First-principles data

harmonic transition-state theory on RPBE//rev-vdW-DF2 run on bond-breaking step that turns adsorbed SiF2N(CH3)2 into adsorbed SiFN(CH3)2 plus fluorine adatom on Ni/Si-terminated NiSi(111) (remark: no saddle, as the path falls straight to the products) finished: log10 k_fwd (s⁻¹) at 200 °C = 8.1, log10 k_fwd (s⁻¹) at 300 °C = 9.1, log10 k_fwd (s⁻¹) at 400 °C = 9.8
BEEF-vdW on rescaled rev-vdW-DF2 geometries run on O at a subsurface interstitial site of Si-terminated NbSi2(10-12), least strongly bound atom of the O adlayer (4.9 nm⁻², 5 per cell), lowest-energy site at a depth of 2.15 to 4.3 Å, other adatoms remaining on the surface (remark: the same calculation in rev-vdW-DF2 missed its lab check on pure metals) finished: ΔE relative to on-surface O = 3.25 eV